Calculated properties

## reaction Si2H6* → 2 SiH3* on Ni/Si-terminated NiSi(111) precovered with 1.3 iPr-amd per nm², 1.54 nm² cell, iPr-amd: N,N'-diisopropylacetamidinate
harmonic transition-state theory on RPBE//rev-vdW-DF2 results
common logarithm of the rate constant of the back reaction in s⁻¹ per site, at 300 °C and unit coverages: -4.7

## Rh(cyclo[CCHCHCHCH])(cod)* dissociation on Rh(100) (yielding Rh(cod)* + cyclo[CCHCHCHCH]*), cod: 1,5-cyclooctadiene
harmonic transition-state theory on r2SCAN+rVV10//rev-vdW-DF2 results
remark: the same calculation in rev-vdW-DF2 missed its lab check on barriers
common logarithm of the rate constant of the back reaction in s⁻¹ per site, at 300 °C and unit coverages: 11.8

## Si$_{2}$H$_{6}$(ads) → 2 SiH$_{3}$(ads) on NbSi$_{2}$(10$\bar{1}$2) (Si-terminated) with a preadsorbed Br coverage of 6.5 nm⁻², slab area 1.53 × 10⁻¹⁴ cm² per cell
harmonic transition-state theory on r2SCAN+rVV10//rev-vdW-DF2 results
remark: the same calculation in rev-vdW-DF2 missed its lab check on clean surfaces' barriers; the surface itself rearranges; the layer rearranges into a higher form than its reference, and a lower one may exist; only an estimate, as no saddle converged
common logarithm of the rate constant of the back reaction in s⁻¹ per site, at 300 °C and unit coverages: -4.1
log10 of the reactive sticking coefficient at 300 °C, neglecting site blocking by the layer: -17.6

## fragmentation of surface-bound Mo(NH$_{3}$)P into surface-bound MoP and NH$_{3}$ on the (001) face of beta-Mo$_{2}$N terminated by molybdenum and nitrogen
harmonic transition-state theory on rev-vdW-DF2 results
remark: this method missed its lab check on barriers; the program warned about an electronic state
common logarithm of the rate constant of the back reaction in s⁻¹ per site, at 300 °C and unit coverages: 7.0

## decomposition of adsorbed AlCp(N(CH$_{3}$)$_{2}$)2 to adsorbed AlCp(N(CH$_{3}$)$_{2}$) and adsorbed N(CH$_{3}$)$_{2}$ on the Al/Co-terminated (110) surface of CoAl
harmonic transition-state theory on RPBE//rev-vdW-DF2 results
remark: an adsorbate's ring lies on the surface, and has nearly left its metal
common logarithm of the rate constant of the back reaction in s⁻¹ per site, at 300 °C and unit coverages: 5.6

## reaction MoCp2* + H* → Mo(Cp)* + CpH* on Si-terminated hexagonal MoSi2(10-11)
harmonic transition-state theory on RPBE//rev-vdW-DF2 results
remark: the path may rise further; only an estimate, as no saddle converged
common logarithm of the rate constant of the back reaction in s⁻¹ per site, at 300 °C and unit coverages: -6.6

## dissociation of adsorbed SiBrCl to adsorbed SiCl and Br on Sc/Si-terminated ScSi(010) (unit cell with c < a < b)
harmonic transition-state theory on r2SCAN+rVV10//rev-vdW-DF2 results
remark: the same calculation in rev-vdW-DF2 missed its lab check on barriers; a bond is so stretched that an adsorbate may be little more than its pieces; the saddle is mainly another motion than the bond's breaking
common logarithm of the rate constant of the back reaction in s⁻¹ per site, at 300 °C and unit coverages: 0.2

## SiH$_{4}$* → SiH$_{3}$* + H* on Co/Si-terminated CoSi(100) with 1.3 iPr-amd per nm², 1.56 nm² cell, iPr-amd: N,N'-diisopropylacetamidinate
harmonic transition-state theory on RPBE//rev-vdW-DF2 results
remark: the saddle has no imaginary mode on a rigid slab; the saddle is mainly another motion than the bond's breaking
common logarithm of the rate constant of the back reaction in s⁻¹ per site, at 300 °C and unit coverages: 8.4
log10 of the reactive sticking coefficient at 300 °C, neglecting site blocking by the layer: -1.3